DFT results

Sr3AsFBr2 (P4/mmm); HSE06; elastic-constant Debye temperature TD 246.6 K
HfTiGe2 (#166); GGA-PBEsol; elastic-constant Debye temperature TD 281.1 K
CdZn3S2Se2 (#156); GGA-PBEsol; elastic-constant Debye temperature TD 270.6 K
RbKCd2P2 (P-3m1); GGA-PBEsol; elastic-constant Debye temperature TD 249.4 K
Al3N2P (#156); rev-vdW-DF2; elastic-constant Debye temperature TD 666.0 K
Ba2MgSe2I2 (#139); GGA-PBEsol; elastic-constant Debye temperature TD 182.6 K
NaCd2GaSe4 (I-42m); GGA-PBEsol; elastic-constant Debye temperature TD 177.8 K
cadmium diphosphide (#33); GGA-PBEsol; elastic-constant Debye temperature TD 310.2 K
silver aluminum telluride (#115); HSE06; elastic-constant Debye temperature TD 194.4 K
CaMgAgGa (#216); GGA-PBEsol; elastic-constant Debye temperature TD 257.0 K
Ag2GaAlS4 (#82); r²SCAN; elastic-constant Debye temperature TD 265.2 K
GeSi7 (#35); PET-OMAD-S (machine-learned potential); elastic-constant Debye temperature TD 444.6 K
MgHg3S4 (#121); GGA-PBEsol; elastic-constant Debye temperature TD 183.6 K
CaMgPH (#129); LDA+SOC; elastic-constant Debye temperature TD 488.3 K
InB4Sb5 (Imm2); PET-OMAD-S (machine-learned potential); elastic-constant Debye temperature TD 349.5 K
Rb4H3I (Pm-3m); PET-OMAD-S (machine-learned potential); elastic-constant Debye temperature TD 175.8 K